Calculations on a freestanding (100) thin film (t = 0.88 nm) of tantalum mononitride [Fm-3m] (4-layer slab) with RPBE on rescaled r2SCAN geometries yield a density of states at the Fermi level of 0.420 states/(eV atom). With r2SCAN+rVV10, we obtain for rocksalt MgO with 1 Nb_Mg and 3 Li_Mg per 16 f.u. (energetically lowest arrangement found, zero-stress geometry, Fmm2 (No. 42)) (remark: not checked against measurements) a largest displacement of O from its ideal site of 0.14 Å. Calculations on the Bi–H complex (Bi_Ge–H_i) in diamond-cubic germanium (using measured cell parameters, net charge 0) with DFT (r2SCAN) yield a Bader charge of Ge (one atom 0.7 Å from the defect's centre) of 0.24 e, a Bader charge of Ge (mean over 3 atoms 2.5 Å from the defect's centre) of -0.01 e, a Bader charge of Ge (mean over 3 atoms 4.0 Å from the defect's centre) of 0.04 e, a Bader charge of Ge (mean over 3 atoms 4.3 Å from the defect's centre) of -0.04 e, a Bader charge of Ge (mean over 3 atoms 4.6 Å from the defect's centre) of 0.01 e and a Bader charge of Ge (one atom 4.8 Å from the defect's centre) of 0.00 e. Calculations on C at the O position in A-lanthanum(III) oxide (q = 0, S = 1, O site with 6 La neighbors at an average of 2.73 Å, approximate C2h symmetry) with r2SCAN on HSE06 geometries (remark: such values missed their lab check; not corrected for spin contamination; values under 150 MHz may be the supercell's) yield a zero-field splitting D (spin-spin part only) of 19088 MHz and a size of the zero-field splitting E (spin-spin part only) of 63 MHz. Calculations on wurtzite AlN with Zr on 6.25% of the cation sites and compensating vacancies on 2.08% of the cation sites ((0001) film at +3% biaxial strain, one quasi-random Al44Zr3N48 cell, lowest unconstrained path found for polarization reversal in 48 formula units) with r2SCAN+rVV10 (remark: not checked against measurements) yield a switching barrier of 59.6 meV per formula unit. Calculations on S at the As position in ordered AlSb0.75As0.25 [P-43m] (alloy with ordered site occupancies) with r2SCAN+rVV10 with HSE06 band edges + a hydrogenic model with r2SCAN's band mass (remark: spin-orbit coupling matters here, and is left out; this method missed its lab check) yield a transition level above valence band (+1/0) of 1.40 eV and a transition level below conduction band (+1/0) of 0.02 eV. Calculations on an N atom (in C8H25N4Sn; bonded to 2 C and Sn, and to Hf of the surface) of reacted Sn(NMe2)4 (turned into C8H25N4Sn (with H from the slab, on Hf and N)) on aminated m-HfO2(001) with 3.8 bridging NH2/nm² and 3.8 bridging OH/nm² (θ = 0.95 nm⁻²) with r2SCAN on r2SCAN+rVV10 geometries (remark: the surface is metastable, as it has a lower form; other products may be lower) yield a Bader charge of N (ground state) of -1.21 e, a Bader charge of N (with the core hole, counting its charge) of -1.18 e and an adsorbate's gain of Bader electrons with the core hole (which overstates the charge transfer) of 0.19. With DFT (PBEsol), we obtain for the band of the antisymmetric Ru-N stretch of NH2 bonded to two Ru (2 modes per cell) at the reacting site after the step N2H4 → NH2* + NH2* (N2H4 dissociates at its N-N bond) on bare Ru(0001) (1.0 nm² cell) (remark: the product may have lower forms) a mean length of the stretching bonds of 2.094 Å.